First-principles data

Within r2SCAN+rVV10, the etch step (*O)2Si(OH)2 + H3PO4(g) → (*O)Si(OH)2(OPO(OH)2) + *OH (H3PO4 breaking the Si-O back bond) on (0001)-oriented α-quartz (SiO2) with 9.7 × 10¹⁴ geminal surface hydroxyls per cm² (cell area 1.44 nm²) (remark: so low a frequency is only rough) is found to have a lower-bound value of the transition structure's imaginary frequency of 98 cm-1.
Within r2SCAN+rVV10, the etch step (*N)2(*NH)Si(NH2) + HCl(g) + H2O(g) → (*N)2(*NH)SiCl + H2O(g) + NH3(g) (HCl replacing NH2, with H2O as the proton's relay) on β-Si3N4(0001) surface with 6.0 NH2 and 6.0 NH groups per nm² (1.50 nm² supercell) (remark: the saddle covers only a later part of the step) is found to have a lower bound for the TS imaginary mode (magnitude) of 171 cm-1.
The etch step (*Si)(*SiH)2SiH + CF2(g) → (*Si)(*SiH)SiH-CF2-*SiH (CF2 inserting into the Si-Si chain bond) on H-terminated Si(110) (one H per surface Si atom) (cell area 1.25 nm²) was studied in r2SCAN+rVV10 (remark: so low a frequency is only rough), where its lower-bound value of the transition structure's imaginary frequency equals 174 cm-1.